Formula & System & Theory & Remark & Result \\
\hline
OH/H-terminated AlN(10-10) (one OH per surface Al, one H per surface N) & etch step *Al + *NH2 + HCl(g) → *Al-Cl + NH3(g) (HCl turning NH2 into NH3; once the site has reacted with 1 HCl), 0.93 nm² surface cell & r2SCAN+rVV10 & the path doesn't form the gaseous product; the surface is metastable, as it has a lower form & Al-Cl distance at the transition state (a bond that the reaction forms) 2.56 Å; N-H distance at the transition state (a bond that the reaction forms) 1.29 Å; chlorine–hydrogen separation in the transition state for the bond that breaks 1.55 Å; N-Al bond length at the saddle point, shorter of two broken bonds 1.94 Å; N···Al distance in the TS, longer of the two bonds that break 1.95 Å; lower bound on the imaginary frequency of the transition state 744 cm⁻¹ \\
α-Al2O3(0001) hydroxylated to 5.1 terminal OH and 5.1 bridging OH per nm² & etch step *Al + *OH + HCl(g) + H2O(g) → *Al-Cl + H2O(g) + H2O(g) (HCl turning OH into H2O, with H2O as the proton's relay), 1.37 nm² surface cell & r2SCAN+rVV10 & the saddle covers only a later part of the step & Al-Cl distance at the transition state (a bond that the reaction forms) 3.04 Å; transition-state O-H distance, shorter of the two bonds made 0.99 Å; O-H distance at the TS (longer of the two bonds formed) 1.36 Å; chlorine–hydrogen separation in the transition state for the bond that breaks 2.18 Å; oxygen–hydrogen separation in the transition state for the bond that breaks 1.09 Å; oxygen–aluminum separation in the transition state for the bond that breaks 1.81 Å \\